Formula	Symmetry	System	Method	Remark	Energy of substitution [eV]
Fe$_2$TiO$_5$	C2/c, No. 15	point defect Ta$_\text{Ti}$, sublattice concentration 1/4	r²SCAN	-	0.6
IrSn2	Fm-3m	In substituting for Sn, 1 in 16	r²SCAN+D3(BJ)+SOC	-	0.0
Ga$_7$Te$_{10}$	R32, No. 155	point defect Cd$_\text{Te}$ (site 1 of 5), sublattice concentration 1/20	PBEsol	-	2.0
CuAu-type CuInS$_2$	-	point defect Mo$_\text{In}$, sublattice concentration 1/8	PBEsol	-	1.7
VPt$_8$	I4/mmm, No. 139	point defect Li$_\text{Pt}$ (next to 10 Pt and 2 V), sublattice concentration 1/24	r²SCAN	doubtful: it includes the strain energy of another functional's geometry	-1.5
beta-InSe	-	point defect Ti$_\text{In}$, sublattice concentration 1/16	r²SCAN+D3(BJ)	-	0.3
cubic Laves phase ScNi$_2$	-	point defect Nb$_\text{Sc}$, sublattice concentration 1/8	PBEsol	-	1.2
MgCd$_4$Zn$_2$Te$_7$	Imm2, No. 44	point defect Hg$_\text{Zn}$ (site 1 of 2), sublattice concentration 1/4	r²SCAN	-	0.7
Ca$_2$Zn$_2$In	P4/mbm, No. 127	point defect Sn$_\text{In}$, sublattice concentration 1/6	r²SCAN+SOC	doubtful: it includes the strain energy of another functional's geometry	-0.2
Ta2Nb4As3P3	C2	Ge substituting for P (next to 3 Nb and 3 Ta), 1 in 9	r²SCAN+D3(BJ)-ATM	-	1.8
Ti$_8$C$_3$N$_4$	C2/m, No. 12	point defect Si$_\text{C}$ (site 2 of 2), sublattice concentration 1/6	MS0	doubtful: it includes the strain energy of another functional's geometry	4.5
β-MoSi$_2$	-	point defect Cu$_\text{Mo}$, sublattice concentration 1/9	HSE06	-	4.0